1. rutile SnO2 (space group P42/mnm), -1.5% biaxial strain in the (001) plane: PBE electron band mass 0.19 mₑ; vs measured: unstrained SnO2 (P42/mnm): electron mass = 0.3 m_e (density-of-states)